Computed values

- a-InGaZnO4 at a low density of 5.53 g/cm³, In atom (bonded to 5 O at 2.06 to 2.26 Å), defect-free, quenched sample 1: r2SCAN with semicore states (remark: such values missed their lab check, which had only other elements; a learned potential made the glass) QCC C_Q for In-115 -170 MHz